According to HSE06, interstitial As at the Σ5 (210)[001] symmetric tilt grain boundary in diamond-cubic Si (charge 0, one solute atom per 0.99 nm²) (remark: not checked against measurements) has an E_seg at the most stable segregation site, relative to an interstitial site in bulk Si (negative if bound) of -1.78 eV.